Simulation summary

r2SCAN+rVV10 predicts that Co(CO)3(NO) adsorbed on a full inhibitor layer of butanethiol (bound by BuSH → C4H9S* + ½ H2; 5.6 per nm²) on clean (100) surface of TiN (1.78 nm² cell) (remark: its electronic state is in doubt; the reference layer relaxed to a lower form) has a minimum interatomic distance between C of the adsorbed molecule and H of the inhibitor layer of 2.74 Å, a height of the precursor Co atom above the topmost heavy atom of the undisturbed layer of 3.8 Å and a Q_Bader(adsorbate) of -0.01 e.